compound & space group & system & method & remark & result \\
\hline
TiSi2 & Fddd & Ti-site Ga, a shortest, b intermediate, c longest & RPBE & not checked against measurements & relative formation energy of Ga (most stable site = 0) under extreme Ti-rich conditions, at which a native defect forms at no energy cost 3.98 eV; relative formation energy of Ga (most stable site = 0) under extreme Si-rich conditions, at which a native defect forms at no energy cost 0.00 eV; E_f − E_f,min for Ga sites at mid-range chemical potentials 1.46 eV \\
CoSi & P213 & Co-site Ga & DFT (PBEsol) & not checked against measurements; may not be converged with the cell's size & relative formation energy of Ga (most stable site = 0) under extreme Co-rich conditions, at which a native defect forms at no energy cost 4.27 eV; relative formation energy of Ga (most stable site = 0) under extreme Si-rich conditions, at which a native defect forms at no energy cost 0.20 eV; E_f − E_f,min for Ga sites at mid-range chemical potentials 2.24 eV \\